Relaxed structures from a DFT study of interstitial O at the C core of the 90° Shockley partial in SiC (F-43m)

They can include metastable forms and reference structures, such as a clean host or a free molecule. Learned potentials proposed many of the starting structures, and made any amorphous part.

The defect in the dipole's cell (C288OSi288, charge +2), relaxed in r2SCAN:
577
Lattice="15.0888 -15.1411 0.0158 16.9147 15.1411 -0.0209 0 0 12.3218" pbc="T T T"
C 12.052 -10.419 0.011
Si 13.84 -9.778 0.009
C 8.441 -7.887 0.017
C 13.823 -7.884 0.006
Si 15.609 -7.255 0.006
C 15.646 -5.363 0.005
C 20.93 -5.374 0.006
Si 22.702 -4.791 0.027
Si 6.602 -4.696 0.01
Si 17.429 -4.735 0.005
C 22.762 -2.881 0.033
C 27.848 -2.916 0
C 6.526 -2.806 0.005
C 17.537 -2.843 0.002
Si 2.88 -2.196 0.009
Si 14.029 -2.199 0.003
Si 19.322 -2.216 0.008
C 2.619 -0.309 0.03
C 14.289 -0.315 0.003
Si 0.818 0.321 0.002
Si 21.393 0.289 -0.001
Si 6.051 0.361 0.016
C 27.259 2.147 0.009
C 16.272 2.211 -0.001
C 21.657 2.165 -0.004
Si 18.065 2.848 0.001
Si 29.051 2.83 -0.005
Si 12.82 2.897 -0.001
C 18.149 4.734 0.002
C 23.542 4.677 0.03
C 12.866 4.764 0.002
Si 25.349 5.331 0.009
Si 14.627 5.377 0
Si 19.942 5.36 0.008
C 9.34 7.248 -0.008
C 14.637 7.255 0.001
C 19.965 7.253 0.002
Si 11.104 7.852 0.009
Si 16.401 7.887 -0.003
Si 21.755 7.888 0.005
C 11.082 9.729 0.031
C 16.366 9.774 -0.009
C 21.732 9.787 -0.006
Si 12.836 10.353 -0.003
Si 18.131 10.409 -0.01
C 18.034 12.297 -0.018
Si 10.911 0.5 0.137
Si 23.51 2.766 0.089
Si 24.537 -2.298 0.175
C 25.142 -0.479 0.762
Si 8.811 0.505 1.166
C 9.41 -2.734 1.448
C 26.648 -0.5 1.371
C 13.054 -12.938 1.546
Si 14.82 -12.294 1.549
C 14.739 -10.406 1.548
C 20.031 -10.366 1.529
Si 16.508 -9.772 1.547
C 11.13 -7.888 1.547
C 16.492 -7.884 1.545
C 21.777 -7.879 1.536
Si 12.931 -7.253 1.548
Si 18.261 -7.252 1.544
Si 23.547 -7.297 1.547
C 12.966 -5.353 1.547
C 18.292 -5.368 1.543
C 7.551 -5.299 1.547
Si 20.063 -4.756 1.548
Si 9.368 -4.661 1.508
Si 14.77 -4.73 1.547
C 20.147 -2.867 1.543
C 14.876 -2.837 1.548
Si 11.335 -2.153 1.526
Si 16.686 -2.204 1.544
C 22.168 -0.381 1.513
C 16.916 -0.317 1.536
Si 18.719 0.319 1.524
Si 30.196 0.311 1.515
C 3.261 2.228 1.532
C 13.644 2.218 1.54
C 18.945 2.204 1.539
C 8.447 2.32 1.465
Si 4.983 2.903 1.515
Si 10.197 2.946 1.523
Si 15.417 2.85 1.542
C 15.493 4.736 1.541
C 20.839 4.716 1.549
C 26.242 4.666 1.541
C 10.218 4.797 1.535
Si 6.697 5.4 1.506
Si 11.988 5.379 1.539
Si 17.269 5.371 1.542
C 11.989 7.246 1.546
C 17.29 7.26 1.539
C 22.666 7.252 1.549
Si 13.75 7.869 1.54
Si 19.07 7.894 1.54
C 13.718 9.747 1.539
C 19.042 9.787 1.533
Si 15.47 10.392 1.531
Si 20.823 10.431 1.533
C 15.378 12.278 1.519
Si 17.119 12.929 1.521
C 16.898 14.82 1.517
Si 11.134 -9.801 1.554
Si 7.545 -7.229 1.559
C 23.547 -5.442 1.555
Si 25.298 -4.843 1.616
C 3.827 -2.814 1.553
Si 21.914 -2.272 1.567
Si 26.993 -2.342 1.564
Si 5.613 -2.145 1.567
C 5.338 -0.258 1.612
C 11.753 -0.301 1.589
Si 3.484 0.343 1.563
Si 13.494 0.327 1.559
Si 26.273 2.736 1.563
Si 20.769 2.823 1.555
Si 22.647 5.336 1.572
C 25.278 -2.997 1.7
C 24.369 2.116 1.666
Si 23.907 0.249 1.928
C 9.09 -0.277 2.892
Si 8.601 -2.105 3.021
C 29.306 -0.339 3.014
Si 21.324 0.275 3.041
Si 27.453 0.266 2.972
Si 7.577 2.946 3.014
C 7.579 4.802 3.04
C 15.716 -12.927 3.088
Si 17.467 -12.287 3.092
C 12.053 -10.421 3.088
C 17.396 -10.402 3.086
Si 13.838 -9.78 3.087
Si 19.15 -9.762 3.08
C 8.442 -7.884 3.096
C 13.825 -7.887 3.086
C 19.132 -7.888 3.081
Si 15.608 -7.257 3.085
Si 20.894 -7.277 3.079
Si 10.238 -7.229 3.084
C 15.646 -5.366 3.084
C 20.905 -5.416 3.083
C 10.257 -5.304 3.071
Si 22.668 -4.851 3.089
Si 12.081 -4.704 3.087
Si 17.428 -4.737 3.084
Si 6.654 -4.637 3.093
C 22.678 -3.021 3.085
C 27.869 -2.917 3.098
C 12.163 -2.806 3.096
C 17.532 -2.847 3.082
C 6.647 -2.671 3.091
Si 2.873 -2.199 3.087
Si 14.018 -2.192 3.092
Si 19.315 -2.223 3.081
C 2.628 -0.308 3.087
C 14.287 -0.308 3.115
C 19.536 -0.333 3.065
Si 0.832 0.322 3.071
Si 10.861 0.346 3.091
Si 16.085 0.326 3.093
C 11.012 2.237 3.058
C 16.276 2.213 3.082
C 21.649 2.161 3.106
C 27.251 2.163 3.066
C 5.821 2.351 3.067
Si 18.07 2.849 3.081
Si 29.042 2.824 3.061
Si 12.785 2.853 3.075
C 12.845 4.734 3.078
C 18.153 4.739 3.081
C 23.542 4.688 3.132
Si 25.352 5.335 3.089
Si 9.341 5.396 3.071
Si 14.616 5.361 3.08
Si 19.947 5.368 3.087
C 14.63 7.243 3.079
C 9.339 7.253 3.077
C 19.975 7.268 3.081
Si 11.111 7.838 3.092
Si 16.397 7.882 3.078
Si 21.77 7.909 3.085
C 11.099 9.693 3.113
C 16.363 9.769 3.072
C 21.763 9.828 3.075
Si 12.84 10.346 3.087
Si 18.128 10.406 3.071
C 18.031 12.295 3.062
Si 14.484 12.912 3.054
Si 24.36 -2.354 3.248
Si 6.014 0.5 3.214
Si 23.523 2.775 3.191
C 23.832 -0.517 3.737
Si 8.106 0.51 4.25
C 22.3 -0.503 4.417
C 26.761 -0.385 4.53
C 8.436 2.321 4.549
C 13.043 -12.94 4.622
Si 14.815 -12.3 4.628
C 14.736 -10.41 4.628
C 20.029 -10.364 4.629
Si 11.154 -9.778 4.629
Si 16.506 -9.775 4.627
C 11.141 -7.874 4.623
C 16.489 -7.887 4.625
C 21.778 -7.88 4.618
Si 18.258 -7.257 4.621
Si 23.547 -7.291 4.632
Si 7.544 -7.23 4.637
Si 12.937 -7.248 4.625
C 12.972 -5.353 4.622
C 18.287 -5.375 4.623
C 23.549 -5.431 4.637
C 7.55 -5.303 4.633
Si 20.057 -4.77 4.62
Si 9.365 -4.663 4.623
Si 14.774 -4.73 4.624
C 20.135 -2.892 4.62
C 3.809 -2.833 4.623
C 14.884 -2.841 4.625
C 9.403 -2.736 4.619
Si 21.901 -2.332 4.604
Si 26.979 -2.28 4.614
Si 16.691 -2.204 4.622
Si 5.578 -2.146 4.628
C 16.931 -0.318 4.625
Si 3.421 0.334 4.647
Si 18.724 0.32 4.607
Si 30.172 0.309 4.573
C 3.254 2.228 4.622
C 13.631 2.221 4.622
C 18.94 2.208 4.622
Si 15.413 2.848 4.62
Si 20.759 2.831 4.623
Si 26.348 2.814 4.634
Si 4.978 2.908 4.619
Si 10.191 2.899 4.597
C 15.489 4.735 4.621
C 20.834 4.724 4.63
C 26.281 4.712 4.621
C 10.214 4.767 4.606
Si 22.641 5.349 4.649
Si 6.698 5.397 4.592
Si 11.983 5.364 4.621
Si 17.268 5.368 4.621
C 11.99 7.229 4.627
C 17.288 7.257 4.62
C 22.663 7.26 4.632
Si 13.751 7.86 4.622
Si 19.068 7.889 4.621
C 13.725 9.734 4.62
C 19.038 9.78 4.613
Si 15.471 10.392 4.611
Si 20.817 10.422 4.614
C 15.381 12.283 4.598
Si 17.122 12.93 4.601
C 16.898 14.823 4.586
Si 25.31 -4.843 4.661
C 25.294 -2.989 4.702
Si 11.293 -2.155 4.652
C 5.164 -0.284 4.682
C 11.571 -0.27 4.696
Si 13.427 0.34 4.65
C 24.562 2.14 4.735
Si 25.022 0.257 4.896
C 7.826 -0.285 5.96
Si 21.479 0.271 6.033
C 27.861 -2.924 6.15
Si 19.328 -2.221 6.148
Si 8.32 -2.139 6.093
C 19.624 -0.336 6.106
C 29.367 -0.342 6.125
Si 27.582 0.262 6.072
C 21.681 2.161 6.138
C 5.873 2.256 6.144
Si 7.586 2.933 6.101
C 7.577 4.791 6.127
Si 9.343 5.383 6.146
C 18.034 12.298 6.146
Si 14.487 12.905 6.135
C 15.71 -12.928 6.171
Si 17.46 -12.286 6.172
C 12.055 -10.416 6.17
C 17.395 -10.397 6.168
Si 13.84 -9.777 6.17
Si 19.148 -9.744 6.161
C 8.443 -7.884 6.177
C 13.824 -7.884 6.167
C 19.137 -7.869 6.162
Si 15.609 -7.255 6.166
Si 20.905 -7.259 6.158
Si 10.243 -7.24 6.164
C 15.646 -5.363 6.166
C 20.929 -5.38 6.163
C 10.272 -5.33 6.151
Si 22.7 -4.797 6.171
Si 6.602 -4.695 6.172
Si 12.09 -4.716 6.162
Si 17.43 -4.735 6.162
C 22.761 -2.904 6.171
C 6.526 -2.805 6.167
C 12.194 -2.824 6.162
C 17.538 -2.844 6.163
Si 2.879 -2.196 6.172
Si 14.03 -2.198 6.164
C 2.617 -0.309 6.195
C 14.291 -0.314 6.167
Si 0.816 0.321 6.168
Si 16.084 0.325 6.155
Si 6.051 0.36 6.177
C 16.272 2.212 6.162
C 27.272 2.153 6.162
C 11.068 2.346 6.153
Si 18.067 2.848 6.157
Si 23.534 2.767 6.203
Si 29.053 2.831 6.152
Si 12.819 2.898 6.161
C 18.149 4.735 6.164
C 23.548 4.679 6.189
C 12.865 4.764 6.164
Si 25.354 5.334 6.163
Si 14.626 5.377 6.163
Si 19.942 5.359 6.167
C 9.34 7.242 6.154
C 14.636 7.254 6.164
C 19.965 7.253 6.165
Si 11.11 7.834 6.167
Si 16.4 7.888 6.16
Si 21.754 7.889 6.168
C 11.094 9.696 6.181
C 16.365 9.774 6.155
C 21.732 9.788 6.158
Si 12.84 10.345 6.153
Si 18.131 10.409 6.153
Si 24.535 -2.352 6.266
Si 10.91 0.5 6.3
C 25.084 -0.541 6.659
Si 8.81 0.505 7.328
C 26.589 -0.505 7.457
C 9.41 -2.734 7.61
C 22.175 -0.368 7.64
C 8.446 2.319 7.627
C 13.052 -12.938 7.708
Si 14.819 -12.295 7.711
C 14.739 -10.407 7.709
C 20.031 -10.365 7.691
Si 11.136 -9.804 7.711
Si 16.508 -9.771 7.708
C 11.13 -7.89 7.707
C 16.493 -7.883 7.706
C 21.776 -7.878 7.697
Si 12.931 -7.254 7.708
Si 18.262 -7.251 7.703
Si 23.545 -7.3 7.707
Si 7.545 -7.232 7.719
C 12.967 -5.354 7.708
C 18.295 -5.366 7.703
C 23.546 -5.44 7.713
C 7.551 -5.301 7.708
Si 25.312 -4.885 7.747
Si 20.065 -4.754 7.698
Si 9.368 -4.662 7.669
Si 14.771 -4.73 7.707
C 20.157 -2.863 7.696
C 3.827 -2.815 7.716
C 14.88 -2.837 7.71
Si 21.922 -2.27 7.683
Si 26.997 -2.336 7.687
Si 11.336 -2.153 7.688
Si 16.692 -2.205 7.701
Si 5.612 -2.145 7.729
C 16.935 -0.318 7.693
Si 3.484 0.343 7.725
Si 13.494 0.328 7.721
Si 18.747 0.316 7.66
Si 30.173 0.311 7.675
C 3.261 2.229 7.694
C 13.643 2.22 7.702
C 18.954 2.199 7.693
Si 26.288 2.729 7.701
Si 20.777 2.812 7.69
Si 4.983 2.903 7.677
Si 10.197 2.945 7.685
Si 15.417 2.851 7.703
C 15.492 4.737 7.703
C 20.843 4.707 7.708
C 26.241 4.658 7.698
C 10.218 4.796 7.698
Si 22.65 5.329 7.727
Si 6.696 5.4 7.667
Si 11.988 5.378 7.704
Si 17.269 5.371 7.703
C 11.989 7.244 7.713
C 22.667 7.246 7.711
C 17.29 7.259 7.701
Si 13.749 7.87 7.705
Si 19.07 7.893 7.702
C 13.715 9.75 7.704
C 19.042 9.786 7.696
Si 15.468 10.394 7.694
Si 20.823 10.431 7.696
C 15.373 12.281 7.683
Si 17.115 12.93 7.684
C 16.884 14.821 7.682
C 25.303 -3.041 7.791
C 5.338 -0.258 7.774
C 11.753 -0.3 7.751
Si 23.931 0.248 7.762
C 24.378 2.076 7.808
C 9.09 -0.278 9.054
Si 21.313 0.291 9.146
Si 27.385 0.262 9.138
C 15.716 -12.926 9.25
C 12.049 -10.426 9.25
C 17.397 -10.4 9.247
Si 13.837 -9.782 9.248
Si 19.152 -9.759 9.241
C 13.824 -7.888 9.247
C 19.135 -7.881 9.243
Si 15.609 -7.256 9.245
Si 20.898 -7.272 9.239
Si 10.237 -7.233 9.244
C 15.648 -5.365 9.245
C 20.909 -5.399 9.243
C 10.257 -5.307 9.232
Si 22.672 -4.846 9.245
Si 12.08 -4.705 9.248
Si 17.431 -4.735 9.242
C 22.704 -2.969 9.24
C 17.54 -2.845 9.242
Si 2.871 -2.198 9.249
Si 19.321 -2.224 9.23
Si 8.6 -2.105 9.182
C 2.625 -0.307 9.248
C 19.553 -0.336 9.226
C 29.263 -0.337 9.178
Si 0.828 0.323 9.23
Si 16.094 0.325 9.249
C 11.012 2.237 9.22
C 16.28 2.212 9.24
C 27.239 2.157 9.222
C 5.822 2.353 9.228
Si 18.073 2.845 9.237
Si 29.041 2.819 9.22
Si 7.577 2.947 9.175
Si 12.785 2.854 9.237
C 12.845 4.735 9.243
C 18.155 4.735 9.24
C 7.579 4.804 9.202
Si 25.352 5.325 9.244
Si 9.341 5.398 9.233
Si 14.615 5.362 9.242
Si 19.949 5.362 9.246
C 14.629 7.245 9.243
C 9.338 7.257 9.24
C 19.976 7.263 9.241
Si 16.396 7.882 9.24
Si 21.77 7.904 9.245
C 16.362 9.77 9.234
C 21.764 9.825 9.236
Si 12.833 10.357 9.249
Si 18.127 10.406 9.233
C 18.028 12.295 9.224
Si 14.472 12.917 9.214
Si 17.468 -12.285 9.253
C 8.441 -7.893 9.257
Si 6.653 -4.639 9.254
C 27.846 -2.896 9.256
C 12.164 -2.807 9.257
C 6.647 -2.672 9.252
Si 24.444 -2.498 9.29
Si 14.02 -2.192 9.252
O 24.214 -0.689 9.276
C 14.293 -0.308 9.273
Si 10.861 0.346 9.252
C 21.646 2.151 9.272
Si 23.515 2.75 9.334
C 23.545 4.662 9.287
Si 11.109 7.842 9.259
C 11.091 9.705 9.28
Si 6.015 0.501 9.375
Si 8.106 0.511 10.411
C 23.599 -0.339 10.554
C 22.224 -0.406 10.698
C 26.709 -0.374 10.747
Si 30.163 0.31 10.729
C 8.437 2.322 10.71
C 16.892 14.823 10.742
C 13.037 -12.941 10.783
Si 14.814 -12.3 10.789
C 14.735 -10.409 10.789
C 20.03 -10.36 10.79
Si 11.153 -9.783 10.791
Si 16.507 -9.774 10.788
C 11.138 -7.879 10.784
C 16.491 -7.885 10.786
C 21.779 -7.873 10.78
Si 12.936 -7.25 10.786
Si 18.261 -7.254 10.783
Si 23.547 -7.283 10.794
Si 7.544 -7.235 10.797
C 12.972 -5.354 10.783
C 18.292 -5.367 10.785
C 23.543 -5.413 10.8
C 7.55 -5.306 10.793
Si 20.062 -4.77 10.786
Si 25.3 -4.824 10.833
Si 9.365 -4.665 10.783
Si 14.774 -4.731 10.785
C 20.146 -2.87 10.783
C 3.81 -2.833 10.783
C 14.885 -2.841 10.785
C 9.402 -2.737 10.78
Si 21.914 -2.38 10.791
Si 26.974 -2.263 10.792
Si 11.293 -2.155 10.812
Si 16.692 -2.205 10.783
Si 5.578 -2.146 10.788
C 5.165 -0.284 10.842
C 16.934 -0.319 10.783
Si 3.422 0.335 10.806
Si 13.429 0.339 10.809
Si 18.722 0.322 10.774
C 3.255 2.229 10.782
C 13.632 2.221 10.781
C 18.938 2.205 10.782
Si 15.415 2.847 10.779
Si 20.75 2.828 10.794
Si 26.359 2.808 10.788
Si 4.979 2.91 10.78
Si 10.192 2.901 10.758
C 15.491 4.734 10.781
C 20.835 4.718 10.79
C 26.271 4.702 10.784
C 10.214 4.769 10.768
Si 22.641 5.338 10.809
Si 6.699 5.401 10.753
Si 11.982 5.368 10.784
Si 17.269 5.367 10.781
C 11.987 7.238 10.793
C 17.289 7.255 10.779
C 22.664 7.251 10.789
Si 13.75 7.865 10.783
Si 19.068 7.888 10.78
C 13.718 9.743 10.781
C 19.038 9.779 10.772
Si 15.468 10.394 10.772
Si 20.817 10.421 10.773
C 15.372 12.285 10.758
Si 17.117 12.931 10.76
C 25.264 -2.922 10.862
C 11.572 -0.27 10.855
C 24.541 2.124 10.91
Si 25.085 0.33 11.404
C 7.826 -0.285 12.121
C 15.71 -12.927 12.33
Si 17.461 -12.285 12.332
C 17.396 -10.396 12.328
Si 19.149 -9.743 12.323
C 19.138 -7.866 12.324
Si 20.906 -7.256 12.323
Si 10.241 -7.241 12.326
C 10.272 -5.331 12.311
Si 12.09 -4.717 12.323
C 12.194 -2.825 12.322
Si 8.32 -2.139 12.253
C 19.585 -0.33 12.296
C 29.382 -0.345 12.288
Si 16.081 0.324 12.316
Si 27.612 0.253 12.273
C 5.874 2.257 12.304
C 11.069 2.346 12.313
Si 7.587 2.934 12.262
C 7.578 4.793 12.287
Si 9.343 5.387 12.306
Si 14.484 12.902 12.301
